DFT results

Crystal  Space group  Case  Functional  Remark  Resistivity at 300 K [μΩ cm]
NbZrTa2N4  Pmm2  -  r2SCAN meta-GGA  -  31.3
Ba2As  Fm-3m  -  r2SCAN meta-GGA  doubtful: two programs disagree under PBEsol  53.0
ZrAlN2  I4_1/amd  -  DFT (PBEsol)  -  19.7
MoTa3Nb2C3  P3m1  -  r2SCAN meta-GGA  -  19.2
MoTaC2  P6_3/mmc  at the lattice parameters of MoVC2  DFT (PBEsol)  -  20.9
AgLaY  Cmcm  at the lattice parameters of MgLaY  r2SCAN meta-GGA  -  117.2
V2CuGa  Pmmm  -  DFT (PBEsol)  -  21.9
ZrMoN2  P312  at the lattice parameters of TiMoN2  DFT (PBEsol)  -  35.5
Zr2NbTiSi4  Pm  -  DFT (PBEsol)  -  32.4
ordered Zr0.5Hf0.5N  R-3m  -  r2SCAN meta-GGA  -  19.0
TiRh4Zn2Al  P4/mmm  -  r2SCAN meta-GGA  -  6.5
CaYCu2Ga4  Amm2  -  DFT (PBEsol)  -  23.7
Ca2Pd2Si  Immm  at the lattice parameters of La2Pd2Si  r2SCAN meta-GGA  -  27.3
PtRh3  Pmm2  at the lattice parameters of PtAu3  DFT (PBEsol)  doubtful  36.5
TiRh  Cmmm  -  DFT (PBEsol)  -  32.3
VWIr2  Cmmm  -  DFT (PBEsol)  -  13.4
Sc2Al3  P4/m  -  r2SCAN meta-GGA  -  36.0
Sc2S  P-3m1  at the lattice parameters of Sc2Se  r2SCAN meta-GGA  -  66.4
Hf4PtZn  P4/mmm  -  DFT (PBEsol)  -  39.7
Ti2PtAuIn2  P-6m2  -  r2SCAN meta-GGA  -  37.0
Ru2GeGa  P4/mmm  -  DFT (PBEsol)  -  12.4
Zr5Ag  P4/mmm  -  r2SCAN meta-GGA  -  72.8
Ba2PdCu  R3m  -  r2SCAN meta-GGA  -  29.8
Ti6AgGe  P-6m2  on the lattice of Ti6AgSn  DFT (PBEsol)  doubtful  125.9
Hf3NbC2N2  P-6m2  -  DFT (PBEsol)  -  27.2
Sr2Ni3P4  P-4m2  at the lattice parameters of Ca2Ni3P4  DFT (PBEsol)  -  23.0
TaAu3  P4/mmm  -  r2SCAN meta-GGA  -  12.2
RuIr3  I4/mmm  -  DFT (PBEsol)  -  5.4
MgSc2Ta  Cmmm  -  DFT (PBEsol)  -  55.2
Hf2PdIn  P4/mmm  at the lattice parameters of Hf2CuIn  r2SCAN meta-GGA  doubtful  37.0
VMo3  P4/mmm  -  DFT (PBEsol)  -  4.6
AlB2  P6/mmm  -  r2SCAN meta-GGA  -  3.9